monoclinic calcium nickel boride CaNi2B2 [C2/c] by r2SCAN → width of the energy range where the principal components of Re ε differ in sign 0.00 eV, ⟨ε2^inter⟩ (800–2500 nm) 35